First-principles data

Task: estimate the PET-OMat-S (machine-learned potential) result for PdCoB2 [Pmn21].
Answer: average volume per atom 9 Å³/atom

Q: What does DFT (PBE) give for trigonal SnVS₄ [No. 164] (remark: doubtful: it includes the strain energy of another functional's geometry)?
A: The E_f is -0.4 eV atom⁻¹.

Q: What does DFT-LDA give for Si2CGe [R3m] (+3% uniaxial strain along [0001]) (remark: doubtful)?
A: The Fermi velocity averaged over the Fermi surface is 8.620 10⁵ m/s.

Task: estimate the r2SCAN+D3(BJ) result for orthorhombic NbMoReWS₈ [No. 25].
Answer: average volume per atom 18 Å³/atom

Task: estimate the WC result for full-Heusler Ni₂MnSb.
Answer: mean density of states in a window of roughly ±0.2 eV centred on EF 0.545 states/eV per atom, Fermi velocity averaged over the Fermi surface 4.612 10⁵ m/s, spin polarization near EF -8.02 % and maximum local spin moment 3.377 Bohr magnetons

Q: What does PBE+D3(BJ) give for trigonal Ti₂ZrS₃Se₃ [No. 156]?
A: The average volume per atom is 20 Å³/atom.

Q: What does DFT-LDA give for tetragonal tungsten disilicide (uniaxial strain ε = -3.6% along [001])?
A: The lowest ω_opt(Γ) (< 0 if imaginary) is 264.4 1/cm.

Q: What does DFT (PBE) give for cubic SrTiO3 [Pm-3m] (-1.5% biaxial strain in the (001) plane)?
A: The strain energy is 6.604 meV/atom and the mean biaxial stress (tension positive) is -5.676 GPa.

Task: estimate the DFT (PBE) result for MgCu2S2Se [P3m1].
Answer: D_calc 3.994 g/cc, ⟨dNN⟩ 2.341 Å, cell parameter a 3.860 Å, c lattice constant 9.489 Å and mean distance d_avg of the 4 nearest atoms from the Cu site 2.317 Å

Q: What does DFT (r2SCAN) give for an isolated sheet of germanium monotelluride (ε_biax = +1% in plane) (remark: without LO-TO splitting)?
A: The ω_max(Γ) is 198 1/cm.

Q: What does DFT-LDA give for orthorhombic ordered KCl₀.₇₅Br₀.₂₅ [No. 47] (biaxially strained by -2.4% in the (010) plane)?
A: The maximum distance from K to its first-shell neighbors is 3.743 Å and the relative change in the (010) interplanar spacing is 1.823 %.

Q: What does HSE06@PBE give for hexagonal ordered W₀.₂₅Mo₀.₇₅Se₂ [No. 187] (uniaxial [11̄00] strain of +1%, laterally clamped)?
A: The theoretical bandgap energy is 1.2 eV.

Task: estimate the DFT (PBE) result for orthorhombic CaTaNb₂O₆ [No. 38] (remark: doubtful).
Answer: mean density of states in a window of roughly ±0.2 eV centred on EF 0.290 states/eV per atom

Task: estimate the DFT (PBE) result for an isolated sheet of niobium disulphide (lattice parameters set to MoS₂ values).
Answer: mean density of states in a window of roughly ±0.4 eV centred on EF 0.488 states/eV per atom

Task: estimate the GFN1-xTB (tight binding) result for orthorhombic ordered Ge₀.₁₂₅Si₀.₈₇₅ [No. 35] (under an applied pressure of 1.5 GPa).
Answer: lowest ω_opt(Γ) (< 0 if imaginary) 84.56 1/cm

Task: estimate the PET-OMAD-S (machine-learned potential) result for orthorhombic SrTiPt₂Ga₂ [No. 44] (under an applied pressure of 1 GPa).
Answer: average volume per atom 19 Å³/atom

Q: What does DFT-LDA give for trigonal AlGa₂As₃ [No. 156]?
A: The theoretical minimum direct energy gap is 0.764 eV.

Q: What does hybrid DFT (HSE06) give for orthorhombic ferrous selenide [No. 67] ((001) in-plane biaxial strain of +1.5%, no out-of-plane cell relaxation)?
A: The net magnetic moment μ is 0.0 μB per atom.

Task: estimate the DFT (PBE) result for hexagonal W₆AlSiC₄ [No. 187] (uniaxial strain ε = +2% along [11̄00]).
Answer: theoretical bandgap energy 0.0 eV

Q: What does DFT (r2SCAN) give for monoclinic ordered Si₀.₂₅Ge₁.₇₅Mo [No. 6] (biaxially strained by +1.5% in the (001) plane)?
A: The cell parameter a is 6.415 Å, the cell length b is 3.491 Å, the c lattice constant is 8.504 Å, the D_calc is 8.024 g/cc, the ⟨dNN⟩ is 2.596 Å and the minimum first-shell coordination distance d_min of Mo is 2.543 Å.

Q: What does EAM (force field) give for L10 PtPd [No. 123] ((001) in-plane biaxial strain of -1.5%, no out-of-plane cell relaxation)?
A: The strain energy is 12.44 meV/atom and the mean biaxial stress (tension positive) is -9.378 GPa.

Task: estimate the revTPSS result for WMo [Cmmm].
Answer: average volume per atom 16 Å³/atom

Q: What does r2SCAN+rVV10 give for SnMgSTe [R3m] (-1.5% biaxial strain in the (0001) plane)?
A: The strain energy is 3.254 meV/atom and the mean biaxial stress (tension positive) is -1.388 GPa.

Q: What does DFT (PBE) give for tetragonal KYHf₂O₆ [No. 123]?
A: The cell parameter a is 4.077 Å, the c lattice constant is 8.228 Å, the D_calc is 7.053 g/cc and the ⟨dNN⟩ is 2.201 Å.